First-principles data

Crystal & Symmetry & Theory & Magnetic moment per atom [μ_B/atom] \\
\hline
tetragonal erbium osmium silicide (ErOs₂Si₂) & I4/mmm, tetragonal & PBEsol+SOC & 0.50 \\